First-principles data

r²SCAN predicts that an arsenic-for-tellurium substitution (As_Te) (3-fold site) in a sheet of GeIn₂Te₄ (1 of 16 replaced) has a work function of 5.37 eV.
r²SCAN predicts that a neutral magnesium vacancy defect (Vac_Mg) in Mg₂Si (magnesium silicide) (Fm-3m, no. 225) (24-atom supercell, Si-rich conditions) (remark: doubtful) has an energy of formation of 1.80 eV.
GGA-PBE gives a (110) slab of SnS₂ (tin disulfide) (I-42d, no. 122) (10.9 Å thick film) a ⟨d_NN⟩ of 2.376 Å, a slab thickness between the outermost nuclei of 10.56 Å and a shortest interatomic distance of 2.228 Å.
optB88-vdW gives a neutral Si vacancy (site 5 of 8) in SnGe3Si8 (P3m1) (36-atom cell, from the pure elements) (remark: doubtful: it includes the strain energy of another functional's geometry) an energy of formation of 1.94 eV.